With PBE0, we obtain for N on O's site next to Y on Zr's site in monoclinic ZrO2 (P21/c) (remark: N_O–Y_Zr(+6) has rearranged away from the named sites; the host may rearrange around N_O–Y_Zr(+6); N_O–Y_Zr(+6) may not be converged) an E(+6/+4) - E_VBM of 0.74 eV.

Calculations on Zr substituting for Y in YAlF₆ (Fm3̄m) with r²SCAN with HSE06 band edges yield a zero-phonon line for hole capture in charge state 0 of 7.25 eV, a d_FC (hole capture, initial charge state 0) of 1.84 eV, a mean energy of the phonons coupled to hole capture by a centre of charge 0 of 70 meV, a Huang–Rhys factor S (lower bound, hole capture, q = 0) of 26.4, a classical hole capture barrier (q = 0) of 3.97 eV and a free-to-bound emission peak (radiative hole capture, initial q = 0) of 5.41 eV.

With r²SCAN+rVV10 with HSE06 band edges, we obtain for F substituting for Se in Sr₂Si₂Se₅ (P2₁/c) (4e site at (0.33, 0.51, 0.29), most favorable growth conditions for the defect) a formation energy ΔE_f with the Fermi level at the center of the bandgap of 1.09 eV.

Calculations on a randomly substituted solid solution of BaₓCa₁₋ₓWO₄ (x = 0.75) (I4₁/a) with HSE06 yield a band gap to the lowest conduction band at (0, 0, 1) on the Brillouin zone boundary of 6.21 eV, a band gap from the valence band maximum to the conduction band edge near k = (0.4, 0.37, 1) of 6.32 eV and a band gap from the valence band maximum to the conduction band edge near k = (0.3, 0.06, 1) of 6.40 eV.

With HSE06, we obtain for Al₂GeSe(001) (I4̄2d) (terminated by a half-occupied layer of Al over GeSe, from the bulk band edges) an EA of 4.2 eV.

With HSE06, we obtain for fluorite-type lead fluoride(111) (terminated by F over Pb, from the bulk band edges) an ionization energy of 7.5 eV.

Calculations on Ru interstitial migration in rhombohedral lanthanum aluminate (R3̄c) (1+ charge state, unpaired electrons: 1) with r2SCAN yield a 3D migration barrier of 2.33 eV.

With r2SCAN, we obtain for Gd₂Mo₄O₁₅(11̄0) (P1̄) (terminated by O over Gd and O) an azimuthally averaged tensile surface stress of 0.5 N/m.

With r²SCAN+U, we obtain for the (010) facet of NiFeO(PO₄) (Pnma) (terminated by a half-occupied layer of Ni over O, from the bulk band edges) an ionization energy of 7.0 eV.

Calculations on the (111) surface of ZnNi(CN)4 (P42/mcm) (ending in half a plane of Ni over ZnCN, from the bulk band edges) with r2SCAN yield an EA of 3.6 eV.

Calculations on a dilute solid solution of cobalt in rock-salt hafnium nitride (Fm3̄m) with r2SCAN (remark: it replaces Hf; with a chemical potential of -1.16 eV for the replaced atom) yield an E_sol relative to the pure solute element of 1.69 eV.

With r2SCAN, we obtain for the (20-1) surface of Na2ZnB6O11 (C2/c) (ending in half a plane of B over O, from the bulk band edges) an EA of 1.4 eV.